Computed values

| crystal | symmetry | system | method | remark | result | experiment |
|---|---|---|---|---|---|---|
| SrCa2LaRu | P4/mmm | neutral La-on-Ru antisite, 30-atom cell | r2SCAN+SOC | - | near-Fermi-level density of states (DOS, window half-width ≈ 0.4 eV) 0.832 states/eV per atom | - |
| In2AlGa3P4As2 | C2, monoclinic | - | GFN1-xTB (tight binding) | - | longitudinal sound speed in the polycrystalline material 4.998 km/s; polycrystalline transverse sound velocity 2.641 km/s; Debye temperature derived from elastic moduli 306.7 K | - |
| Nb2TiVS5O3 | Cm, monoclinic | - | DFT-r2SCAN | - | total magnetic moment per atom 0.18 μ_B/atom | - |
| Ag2GeSSe2 | Cmc21, orthorhombic | - | HISS | - | calculated bandgap 1.56 eV | - |
| BeZnI4 | I222, orthorhombic | indium dopant on a zinc site, substitution level 1/8 | DFT-r2SCAN | - | total spin magnetic moment of the cell 1 μB; maximum local spin moment 0.301 μB | - |
| In2HfSe3 | P21/m, monoclinic | atomically thin sheet, 2L | rVV10 | - | electron effective mass m* 0.47 m_e | - |
| perovskite KTaO3 | - | neutral native oxygen interstitial, 40-atom simulation cell | HSEsol | - | calculated widest gap in the density of states around EF 3.040 eV; calculated E_LUMO − E_HOMO 3.040 eV | KTaO3 (Pm-3m): band gap 3.5 eV (n-type) |
| CuClI | C2/m, monoclinic | atomically thin sheet, 2L | rev-vdW-DF2 | - | cleaving energy 0.31 J/m2 | - |
| PdAuAgCu | P4mm, tetragonal | zinc dopant on a gold site, substitution level 1/8 | DFT-HSE06 | - | near-Fermi-level density of states (DOS, window half-width ≈ 0.4 eV) 0.216 states/eV per atom | - |
| TaNb5C3 | R3, rhombohedral | neutral native tantalum interstitial, 36-atom supercell, elemental reference states | TM | doubtful: it includes the strain energy of another functional's geometry | formation energy 6.92 eV | - |
| Sc2Fe2CSn2 (0 1 0) | C2/m, monoclinic | 5.1 Å thick film | r2SCAN+rVV10 | - | work function φ 3.78 eV | - |
| Ti2Rh | I4/mmm, tetragonal | zinc dopant on a rhodium site, substitution level 1/9 | DFT-r2SCAN | - | substitution energy 1.72 eV | - |
| V2GaC MAX phase | - | arsenic dopant on a gallium site, substitution level 1/8 | DFT (LDA) | doubtful: it includes the strain energy of another functional's geometry | substitution energy 0.05 eV | - |
| TiV4W | F-43m, cubic | tantalum dopant on a vanadium site, substitution level 1/16 | rSCAN | - | near-Fermi-level density of states (DOS, window half-width ≈ 0.4 eV) 1.272 states/eV per atom | - |
| Au3Cu (1 1 0) | Pmmm, orthorhombic | 4.1 Å thick film | DFT-r2SCAN | - | near-Fermi-level density of states (DOS, window half-width ≈ 0.2 eV) 0.340 states/eV per atom | - |
| Sc3Pd2Zn7 | C2/m, monoclinic | nickel dopant on a palladium site, substitution level 1/6 | DFT-HSE06 | - | near-Fermi-level density of states (DOS, window half-width ≈ 0.4 eV) 0.542 states/eV per atom | - |
| NiPS (1 1 0) | P21/c, monoclinic | 7.7 Å thick film | DFT-HSE06 | - | calculated bandgap 0.00 eV | - |
| CsRbCuAuCl6 | I-4m2, tetragonal | - | DFT-r2SCAN | - | onset of the high-absorption region (α ≥ 10/μm) 0.520 eV; index of refraction n for 589 nm light 1.033; index of refraction n for 193 nm light 1.758; imaginary part of the refractive index at 193 nm 0.184 | - |
| Co6BSnPb | F-43m, cubic | - | DFT-PBEsol | - | Poisson's ratio (Hill) 0.302; longitudinal sound speed in the polycrystalline material 5.406 km/s; polycrystalline transverse sound velocity 2.878 km/s; Debye temperature derived from elastic moduli 420.6 K | - |
| AgCu6 (0 1 0) | Immm, orthorhombic | 7.0 Å thick film | DFT-HSE06 | - | calculated bandgap 0.00 eV | - |
| Ba6Mo3WO18 | R3, rhombohedral | - | PET-OMAD-S (machine-learned potential) | - | polycrystalline transverse sound velocity 2.067 km/s; Debye temperature derived from elastic moduli 283.4 K | - |
| RhCu5 | Cmmm, orthorhombic | - | MS1 | - | near-Fermi-level density of states (DOS, window half-width ≈ 0.4 eV) 0.573 states/eV per atom | - |
| TiPd8 | I4/mmm, tetragonal | neutral nitrogen in an interstitial position, 27-atom simulation cell | DFT-r2SCAN | - | largest host-atom relaxation distance 0.131 Å | - |
| BaPb7Si4O16 | Pm, monoclinic | - | MACE-MPA-0 (machine-learned potential) | - | highest Gamma-point phonon wavenumber of the calculated cell 879.5 cm^-1 | - |